{"compound": "Rh5Co7", "space_group": "P3m1", "method": "r2SCAN", "electronic density of states near the Fermi level (within about 0.4 eV) [states/eV per atom]": 0.889, "near-E_F spin polarization [%]": -38.41, "largest atomic spin magnetic moment [μ_B]": 2.170}
{"compound": "Co2PtNi2Al5", "space_group": "No. 99", "system": "neutral Al vacancy (next to 8 Co), cell size N_atoms = 40", "method": "PBEsol", "electronic density of states near the Fermi level (within about 0.4 eV) [states/eV per atom]": 0.445}
{"compound": "Ba2AgGa3", "space_group": "No. 69", "method": "HISS", "electronic density of states near the Fermi level (within about 0.4 eV) [states/eV per atom]": 0.519}
{"compound": "La2Rh3PtP4", "space_group": "No. 21", "system": "neutral antisite Pt on the Rh sublattice (4-fold site), cell size N_atoms = 30", "method": "PBEsol", "electronic density of states near the Fermi level (within about 0.4 eV) [states/eV per atom]": 0.458}